{"formula": "InSc2N3", "sg": "P3m1", "xc": "PBE", "volume [Å³/atom]": 15}
{"formula": "Sr2SnTiO6", "sg": "P4/mmm", "xc": "PBEsol", "volume [Å³/atom]": 13}